| compound | space group | functional | ΔH_f [eV/atom] |
|---|---|---|---|
| Sr2RhIr2 | Immm, orthorhombic | r2SCAN | -0.33 |
| Ag4InGa4 | P42/nmc | r2SCAN | 0.04 |
| K2LiGeBr5 | Cmc21 | r2SCAN+rVV10 | -1.46 |
| Cs3ThNp2Se6 | C2/m, monoclinic | r2SCAN+rVV10 | -1.80 |
| Lu2Fe3Si5 | P4/mnc | r2SCAN | -0.55 |
| Ba2Pt3AgGe4 | P-4m2, tetragonal | r2SCAN | -0.69 |
| SrBi2OsO8 | Cmmm, orthorhombic | r2SCAN | -1.45 |
| Ca8NiAu2 | C2/m, monoclinic | r2SCAN | -0.34 |
| YICl | C2/m, monoclinic | r2SCAN+rVV10 | -1.93 |
| Li4PtHgGe2 | P-4m2, tetragonal | r2SCAN | -0.50 |
| SrNd2Al2O7 | I4/mmm | r2SCAN | -3.50 |
| RbTl2MoCl8 | P2/m | r2SCAN+U+rVV10 | -1.24 |